First-principles data

crystal & symmetry & method & remark & mixing enthalpy with respect to Pmmn V$_2$O$_5$ and Pmmn Nb$_2$O$_5$ [meV per atom] \\
\hline
NbVO5 & Pmn21 & HSE06+D3 & doubtful: the cell and its end members may not have kept one structure & 20.26 \\